First-principles data

With r²SCAN, we obtain for dissolved Fe in orthorhombic TiSi$_2$ (space group Cmcm, no. 63) (rich limits from the elemental reference phases or the onset of spontaneous vacancy formation, neglecting secondary compound phases) (remark: not checked against measurements; this route is in doubt) an equilibrium activation energy for diffusion by the interstitial mechanism, relative to its most stable site (Ti-rich limit) of 4.68 eV and an equilibrium activation energy for diffusion by the interstitial mechanism, relative to its most stable site (Si-rich limit) of 4.04 eV.

With optB86b-vdW on r2SCAN geometries, we obtain for dissolved Co in hexagonal HfB$_2$ (space group P6/mmm, no. 191) (rich limits from the elemental reference phases or the onset of spontaneous vacancy formation, neglecting secondary compound phases) (remark: not checked against measurements; may not be converged with the cell's size; this route is in doubt) an equilibrium activation energy for diffusion by the interstitial mechanism, relative to its most stable site (Hf-rich limit) of 6.98 eV and an equilibrium activation energy for diffusion by the interstitial mechanism, relative to its most stable site (B-rich limit) of 6.68 eV.